According to HSE06, Sn2Ge (space group P42/ncm, #138) has a computed E_g^dir of 1.00 eV. According to r2SCAN, Y2ZrN3 (space group P-3m1, #164) has a formation enthalpy of -2.0 eV atom⁻¹.